DFT results

At the PET-MAD-S 1.6 (machine-learned potential) level, a (100) slab of PbCd2S3 [No. 44] (8.4 Å film) shows a surface energy γ of 0.30 J/m^2. According to PBE, the (010) surface of TaW3Ag [Cm] (9.1 Å film) has a surface energy γ of 2.46 J/m^2. According to PBEsol, a (010) slab of Fe3CoNi2 [No. 12] (7.2 Å film) (remark: doubtful: it includes the strain energy of another functional's geometry) has a surface energy γ of 3.01 J/m^2. At the PBEsol level, a (110) slab of H4NBr [No. 215] (5.6 Å film) shows a surface energy γ of 0.19 J/m^2. At the SCC-DFTB (tight binding) level, the (0001) surface of 4H-Ag [P63/mmc] (4.7 Å film) (remark: doubtful: the k-mesh, or the interpolation on it, may be too coarse) shows a surface energy γ of 1.04 J/m^2. Experiment gives Ag (Fm-3m) a mean surface energy of 1.14 J/m² (crystal-vapor). At the PBEsol level, the (11-20) surface of Mg2PCl [P-6m2] (4.5 Å film) shows a surface energy γ of 0.32 J/m^2. At the PBE level, a (0001) slab of D019 Mg3Sn (5.1 Å film) shows a surface energy γ of 0.59 J/m^2. According to MACE-MPA-0 (machine-learned potential), a (11-20) slab of TiGeCSi [No. 156] (5.4 Å film) has a surface energy γ of 1.33 J/m^2.